DFT results

Nb₂W (space group No. 139) by DFT (r2SCAN) → niobium 4d occupation number per atom 4.2, centroid of the occupied Nb 4d PDOS (EF = 0) -1.88 eV, tungsten 5d occupation number per atom 4.9, centroid of the occupied W 5d PDOS (EF = 0) -1.97 eV
Li₂CuCl₄ (lithium tetrachlorocuprate) (space group No. 12) by r2SCAN+U → EFG Vzz (Li) 0.059 ×10²¹ V/m², asymmetry parameter of the electric field gradient at Li 0.79, Li NQCC (absolute value) 0.057 MHz, highest pure quadrupole resonance frequency of lithium 0.031 MHz, EFG Vzz (Cu) -15.6 ×10²¹ V/m², asymmetry parameter of the electric field gradient at Cu 0.09
MgAu₂Zn₂Ga₂ (space group No. 12) by DFT (r2SCAN) → elastic tensor component C11 159 GPa, elastic tensor component C12 110 GPa, elastic tensor component C13 51.1 GPa, elastic tensor component C22 161 GPa, elastic tensor component C23 49.5 GPa, elastic tensor component C33 104 GPa
MnTaO4 (space group P2/c) by r2SCAN+U → AFM ordering temperature (TN) 37 K, MFA critical temperature Tc 64 K, Curie–Weiss temperature -37 K, bandwidth of the spin-wave dispersion 10 meV, fastest spin-wave speed 3.2 km/s, lowest magnon propagation speed 1.7 km/s
Cs2CaF4 (space group I4/mmm) by DFT (r2SCAN) → shear modulus of elasticity 16.5 GPa, elastic modulus 43.3 GPa, Poisson's ratio σ 0.31, ρ 4.23 g/cm³, bulk modulus 37.8 GPa, universal anisotropy index A^U 1.2
Mn₄Co₅Zn (space group No. 123) by DFT (r2SCAN) → bulk modulus B0 188 GPa
SmNi₂Si₂ (space group No. 139) by DFT (r2SCAN) → lightness in the CIE L*a*b* color space 67, CIE a* 10, CIE b* -1, CIE 1976 a,b chroma 10
BaAsSe₃ (space group No. 14) by r2SCAN+rVV10 → Pugh ratio (K/G) 2.39, longitudinal wave velocity 2.95 km/s, vt 1.53 km/s, average elastic wave velocity vm 1.71 km/s, Debye temperature (ΘD) 163 K, glass limit of κ_lat 0.35 W m-1 K-1
calcite LuBO3 (space group R-3c) by r2SCAN shifted to the HSE06 gap → refractive index at 589 nm (E ⊥ c) 1.81, refractive index for 589 nm light polarised parallel to the c-axis 1.76
DyTaO4 (space group P2/c) by DFT (r2SCAN) → conduction-band effective mass 1.90 m_e
AuSbAs₂ (space group No. 160) by hybrid DFT (HSE06) → calculated energy gap 0.0 eV
RbAgMgS₂ (space group No. 67) by r2SCAN+rVV10 → average Bader volume of Rb 28.6 Å3, average Bader volume of Ag 23.5 Å3, average Bader volume of Mg 6.0 Å3, average Bader volume of S 34.2 Å3